Calculated properties

La6RhZn2 (space group P-62m), neutral Zn vacancy, 27-atom cell | r2SCAN | near-Fermi-level density of states (DOS, window half-width ≈ 0.4 eV) 1.203 states/eV per atom
Fe$_{11}$Co$_{5}$ (space group P4/mmm, No. 123), neutral vacancy on the iron sublattice (site 1 of 4), 32-atom cell | r2SCAN | mean outward NN displacement Δr around the defect -0.081 Å | maximum displacement of a host atom from its unrelaxed position 0.081 Å
Hf$_{2}$Co$_{6}$B(111) slab (space group Fm$\bar{3}$m, No. 225), 17.2 Å film | r2SCAN | near-Fermi-level density of states (DOS, window half-width ≈ 0.2 eV) 0.446 states/eV per atom | near-E$_{F}$ spin polarization -54.07 % | highest spin magnetic moment among all atomic sites 1.303 μ_B
Na$_{4}$CdHgSn$_{2}$Se$_{8}$ (space group P$\bar{4}$2m, No. 111) | PBEsol | calculated band gap 1.2 eV